Calculated properties

r2SCAN run on DyCo(CN)6 [P6_3/mmc, no. 194] finished: u_rms,∥c(N, 298 K) = 0.145 Å, rms thermal displacement of N atoms normal to the c axis at 298 K = 0.174 Å
r2SCAN+rVV10 run on Rb6AuI3Br2 [C2/m, no. 12] finished: r.m.s. amplitude of vibration of iodine parallel to the a axis at 298 K = 0.185 Å, rms displacement u_rms of I along [010] at T = 298 K = 0.186 Å, u_rms,∥c(I, 298 K) = 0.185 Å, r.m.s. amplitude of vibration of bromine parallel to the a axis at 298 K = 0.182 Å, rms displacement u_rms of Br along [010] at T = 298 K = 0.180 Å, u_rms,∥c(Br, 298 K) = 0.183 Å
r2SCAN run on Sr2TbCu2GaO7 [Ima2] finished: r.m.s. amplitude of vibration of copper parallel to the a axis at 298 K = 0.093 Å, rms displacement u_rms of Cu along [010] at T = 298 K = 0.058 Å, u_rms,∥c(Cu, 298 K) = 0.058 Å, r.m.s. amplitude of vibration of gallium parallel to the a axis at 298 K = 0.066 Å, rms displacement u_rms of Ga along [010] at T = 298 K = 0.078 Å, u_rms,∥c(Ga, 298 K) = 0.076 Å
r2SCAN run on SrO2 [C2/c, no. 15] finished: r.m.s. amplitude of vibration of strontium parallel to the a axis at 298 K = 0.085 Å, rms displacement u_rms of Sr along [010] at T = 298 K = 0.088 Å, u_rms,∥c(Sr, 298 K) = 0.085 Å, r.m.s. amplitude of vibration of oxygen parallel to the a axis at 298 K = 0.105 Å, rms displacement u_rms of O along [010] at T = 298 K = 0.108 Å, u_rms,∥c(O, 298 K) = 0.092 Å
r2SCAN run on Sr4RuO6 [R-3c] finished: u_rms,∥c(Sr, 298 K) = 0.076 Å, rms thermal displacement of Sr atoms normal to the c axis at 298 K = 0.080 Å, u_rms,∥c(Ru, 298 K) = 0.056 Å, rms thermal displacement of Ru atoms normal to the c axis at 298 K = 0.060 Å, u_rms,∥c(O, 298 K) = 0.080 Å, rms thermal displacement of O atoms normal to the c axis at 298 K = 0.088 Å
r2SCAN+rVV10 run on AlSe [P6_3/mmc, no. 194] finished: u_rms,∥c(Al, 298 K) = 0.119 Å, rms thermal displacement of Al atoms normal to the c axis at 298 K = 0.115 Å, u_rms,∥c(Se, 298 K) = 0.135 Å, rms thermal displacement of Se atoms normal to the c axis at 298 K = 0.103 Å
r2SCAN run on HfTiSi2O8 [I-4m2] finished: u_rms,∥c(Hf, 298 K) = 0.050 Å, rms thermal displacement of Hf atoms normal to the c axis at 298 K = 0.050 Å, u_rms,∥c(Ti, 298 K) = 0.059 Å, rms thermal displacement of Ti atoms normal to the c axis at 298 K = 0.058 Å, u_rms,∥c(Si, 298 K) = 0.047 Å, rms thermal displacement of Si atoms normal to the c axis at 298 K = 0.056 Å
r2SCAN run on Na3WO4Cl [P4/nmm, no. 129] finished: u_rms,∥c(Na, 298 K) = 0.128 Å, rms thermal displacement of Na atoms normal to the c axis at 298 K = 0.123 Å, u_rms,∥c(W, 298 K) = 0.095 Å, rms thermal displacement of W atoms normal to the c axis at 298 K = 0.087 Å, u_rms,∥c(O, 298 K) = 0.128 Å, rms thermal displacement of O atoms normal to the c axis at 298 K = 0.123 Å
r2SCAN run on Ba6SnNb4O18 [R-3m] finished: u_rms,∥c(O, 298 K) = 0.089 Å, rms thermal displacement of O atoms normal to the c axis at 298 K = 0.090 Å
r2SCAN+U run on AgCr(PO4)2 [P-1, no. 2] finished: r.m.s. amplitude of vibration of silver parallel to the a axis at 298 K = 0.130 Å, rms displacement u_rms of Ag along [010] at T = 298 K = 0.094 Å, u_rms,∥c(Ag, 298 K) = 0.086 Å, r.m.s. amplitude of vibration of chromium parallel to the a axis at 298 K = 0.066 Å, rms displacement u_rms of Cr along [010] at T = 298 K = 0.063 Å, u_rms,∥c(Cr, 298 K) = 0.076 Å
r2SCAN run on NdBO3 [Pnma] finished: r.m.s. amplitude of vibration of neodymium parallel to the a axis at 298 K = 0.070 Å, rms displacement u_rms of Nd along [010] at T = 298 K = 0.068 Å, u_rms,∥c(Nd, 298 K) = 0.068 Å, r.m.s. amplitude of vibration of boron parallel to the a axis at 298 K = 0.075 Å, rms displacement u_rms of B along [010] at T = 298 K = 0.069 Å, u_rms,∥c(B, 298 K) = 0.073 Å
r2SCAN+U run on MgFeP2O7 [P-1, no. 2] finished: r.m.s. amplitude of vibration of phosphorus parallel to the a axis at 298 K = 0.067 Å, rms displacement u_rms of P along [010] at T = 298 K = 0.074 Å, u_rms,∥c(P, 298 K) = 0.071 Å, r.m.s. amplitude of vibration of oxygen parallel to the a axis at 298 K = 0.089 Å, rms displacement u_rms of O along [010] at T = 298 K = 0.094 Å, u_rms,∥c(O, 298 K) = 0.095 Å
r2SCAN+U run on kotoite-type Ni3(BO3)2 finished: r.m.s. amplitude of vibration of oxygen parallel to the a axis at 298 K = 0.065 Å, rms displacement u_rms of O along [010] at T = 298 K = 0.077 Å, u_rms,∥c(O, 298 K) = 0.068 Å
r2SCAN+rVV10 run on YAsS4 [P-1, no. 2] finished: r.m.s. amplitude of vibration of yttrium parallel to the a axis at 298 K = 0.101 Å, rms displacement u_rms of Y along [010] at T = 298 K = 0.114 Å, u_rms,∥c(Y, 298 K) = 0.143 Å, r.m.s. amplitude of vibration of arsenic parallel to the a axis at 298 K = 0.102 Å, rms displacement u_rms of As along [010] at T = 298 K = 0.108 Å, u_rms,∥c(As, 298 K) = 0.133 Å
r2SCAN+U run on BiCrSnO6 [P42nm] finished: u_rms,∥c(O, 298 K) = 0.064 Å, rms thermal displacement of O atoms normal to the c axis at 298 K = 0.084 Å
r2SCAN run on Ca2(CN2)F2 [P-3m1] finished: u_rms,∥c(Ca, 298 K) = 0.091 Å, rms thermal displacement of Ca atoms normal to the c axis at 298 K = 0.089 Å, u_rms,∥c(C, 298 K) = 0.085 Å, rms thermal displacement of C atoms normal to the c axis at 298 K = 0.092 Å, u_rms,∥c(N, 298 K) = 0.086 Å, rms thermal displacement of N atoms normal to the c axis at 298 K = 0.113 Å
r2SCAN+rVV10 run on BaAgTeF [P4/nmm, no. 129] finished: u_rms,∥c(Ag, 298 K) = 0.147 Å, rms thermal displacement of Ag atoms normal to the c axis at 298 K = 0.176 Å, u_rms,∥c(Ba, 298 K) = 0.122 Å, rms thermal displacement of Ba atoms normal to the c axis at 298 K = 0.099 Å, u_rms,∥c(Te, 298 K) = 0.132 Å, rms thermal displacement of Te atoms normal to the c axis at 298 K = 0.110 Å
r2SCAN run on La(SO4)Cl [P21/c] finished: r.m.s. amplitude of vibration of lanthanum parallel to the a axis at 298 K = 0.082 Å, rms displacement u_rms of La along [010] at T = 298 K = 0.083 Å, u_rms,∥c(La, 298 K) = 0.105 Å, r.m.s. amplitude of vibration of sulfur parallel to the a axis at 298 K = 0.077 Å, rms displacement u_rms of S along [010] at T = 298 K = 0.083 Å, u_rms,∥c(S, 298 K) = 0.092 Å
r2SCAN run on Zn4B2S6O25 [P-3, no. 147] finished: u_rms,∥c(O, 298 K) = 0.115 Å, rms thermal displacement of O atoms normal to the c axis at 298 K = 0.104 Å
r2SCAN run on Y-123 (Ba2YCu3O7) finished: r.m.s. amplitude of vibration of barium parallel to the a axis at 298 K = 0.078 Å, rms displacement u_rms of Ba along [010] at T = 298 K = 0.075 Å, u_rms,∥c(Ba, 298 K) = 0.081 Å, r.m.s. amplitude of vibration of yttrium parallel to the a axis at 298 K = 0.066 Å, rms displacement u_rms of Y along [010] at T = 298 K = 0.067 Å, u_rms,∥c(Y, 298 K) = 0.071 Å
r2SCAN run on metavariscite (AlPO4·2H2O) finished: r.m.s. amplitude of vibration of phosphorus parallel to the a axis at 298 K = 0.061 Å, rms displacement u_rms of P along [010] at T = 298 K = 0.063 Å, u_rms,∥c(P, 298 K) = 0.067 Å, r.m.s. amplitude of vibration of oxygen parallel to the a axis at 298 K = 0.091 Å, rms displacement u_rms of O along [010] at T = 298 K = 0.092 Å, u_rms,∥c(O, 298 K) = 0.114 Å
r2SCAN+U run on Zn3CoFe8O16 [P-4m2] finished: u_rms,∥c(Zn, 298 K) = 0.073 Å, rms thermal displacement of Zn atoms normal to the c axis at 298 K = 0.073 Å, u_rms,∥c(Co, 298 K) = 0.070 Å, rms thermal displacement of Co atoms normal to the c axis at 298 K = 0.069 Å, u_rms,∥c(Fe, 298 K) = 0.068 Å, rms thermal displacement of Fe atoms normal to the c axis at 298 K = 0.067 Å
r2SCAN run on Sr2SmSbO6 [P21/c] finished: r.m.s. amplitude of vibration of antimony parallel to the a axis at 298 K = 0.054 Å, rms displacement u_rms of Sb along [010] at T = 298 K = 0.053 Å, u_rms,∥c(Sb, 298 K) = 0.053 Å, r.m.s. amplitude of vibration of oxygen parallel to the a axis at 298 K = 0.090 Å, rms displacement u_rms of O along [010] at T = 298 K = 0.092 Å, u_rms,∥c(O, 298 K) = 0.092 Å
r2SCAN run on HfCoAs [Pnma] finished: r.m.s. amplitude of vibration of hafnium parallel to the a axis at 298 K = 0.058 Å, rms displacement u_rms of Hf along [010] at T = 298 K = 0.064 Å, u_rms,∥c(Hf, 298 K) = 0.059 Å, r.m.s. amplitude of vibration of cobalt parallel to the a axis at 298 K = 0.070 Å, rms displacement u_rms of Co along [010] at T = 298 K = 0.068 Å, u_rms,∥c(Co, 298 K) = 0.068 Å
r2SCAN run on Fe3B2 [P4/mbm, no. 127] finished: u_rms,∥c(Fe, 298 K) = 0.055 Å, rms thermal displacement of Fe atoms normal to the c axis at 298 K = 0.055 Å, u_rms,∥c(B, 298 K) = 0.068 Å, rms thermal displacement of B atoms normal to the c axis at 298 K = 0.064 Å
r2SCAN run on Ba2Ca(BO3)2 [C2/m, no. 12] finished: r.m.s. amplitude of vibration of boron parallel to the a axis at 298 K = 0.077 Å, rms displacement u_rms of B along [010] at T = 298 K = 0.079 Å, u_rms,∥c(B, 298 K) = 0.087 Å, r.m.s. amplitude of vibration of oxygen parallel to the a axis at 298 K = 0.088 Å, rms displacement u_rms of O along [010] at T = 298 K = 0.089 Å, u_rms,∥c(O, 298 K) = 0.123 Å
r2SCAN run on Na6Be8O11 [P-1, no. 2] finished: r.m.s. amplitude of vibration of sodium parallel to the a axis at 298 K = 0.123 Å, rms displacement u_rms of Na along [010] at T = 298 K = 0.131 Å, u_rms,∥c(Na, 298 K) = 0.149 Å, r.m.s. amplitude of vibration of beryllium parallel to the a axis at 298 K = 0.094 Å, rms displacement u_rms of Be along [010] at T = 298 K = 0.082 Å, u_rms,∥c(Be, 298 K) = 0.095 Å
r2SCAN run on BaCaFeN2 [C2/m, no. 12] finished: r.m.s. amplitude of vibration of iron parallel to the a axis at 298 K = 0.078 Å, rms displacement u_rms of Fe along [010] at T = 298 K = 0.094 Å, u_rms,∥c(Fe, 298 K) = 0.093 Å, r.m.s. amplitude of vibration of nitrogen parallel to the a axis at 298 K = 0.090 Å, rms displacement u_rms of N along [010] at T = 298 K = 0.109 Å, u_rms,∥c(N, 298 K) = 0.102 Å
r2SCAN+rVV10 run on AgAuGa2Te4 [I-4, no. 82] finished: u_rms,∥c(Ag, 298 K) = 0.172 Å, rms thermal displacement of Ag atoms normal to the c axis at 298 K = 0.174 Å, u_rms,∥c(Au, 298 K) = 0.192 Å, rms thermal displacement of Au atoms normal to the c axis at 298 K = 0.203 Å, u_rms,∥c(Ga, 298 K) = 0.121 Å, rms thermal displacement of Ga atoms normal to the c axis at 298 K = 0.122 Å
r2SCAN+rVV10 run on Ba2ZnP2 [Ibam, no. 72] finished: r.m.s. amplitude of vibration of phosphorus parallel to the a axis at 298 K = 0.107 Å, rms displacement u_rms of P along [010] at T = 298 K = 0.102 Å, u_rms,∥c(P, 298 K) = 0.098 Å
r2SCAN run on Ca2Pd3Ge [R-3m, no. 166] finished: u_rms,∥c(Ca, 298 K) = 0.101 Å, rms thermal displacement of Ca atoms normal to the c axis at 298 K = 0.105 Å, u_rms,∥c(Pd, 298 K) = 0.096 Å, rms thermal displacement of Pd atoms normal to the c axis at 298 K = 0.088 Å, u_rms,∥c(Ge, 298 K) = 0.082 Å, rms thermal displacement of Ge atoms normal to the c axis at 298 K = 0.091 Å
r2SCAN run on Al4SnS7 [Pc, no. 7] finished: r.m.s. amplitude of vibration of aluminum parallel to the a axis at 298 K = 0.101 Å, rms displacement u_rms of Al along [010] at T = 298 K = 0.105 Å, u_rms,∥c(Al, 298 K) = 0.105 Å, r.m.s. amplitude of vibration of tin parallel to the a axis at 298 K = 0.129 Å, rms displacement u_rms of Sn along [010] at T = 298 K = 0.118 Å, u_rms,∥c(Sn, 298 K) = 0.167 Å